Computed values

* K3MnO4 (P213): r2SCAN+U electron density-of-states effective mass 9.0 m_e, effective DOS Nc (T = 300 K) 6.7e+20 per cm³, energy distance to the next-lowest conduction band with the same spin orientation 0.00 eV, separation between the spin-up and spin-down conduction band minima 0.70 eV, hole effective mass 8.7 m_e, DOS effective mass m*_DOS (holes) 7.0 m_e